Computed values

According to PET-MAD-S 1.6 (machine-learned potential), Sn replacing Mg (SnMg) in Mg<sub>4</sub>Ag<sub>3</sub>Au [Im-3m] (1 out of 16) has a ΔE<sub>sub</sub> of 0.66 eV.